Simulation summary

1. rhombohedral ZnTiSb2 (#160), 2D form, 1-layer slab: LDA (remark: doubtful) conduction band minimum below the vacuum level 4.54 eV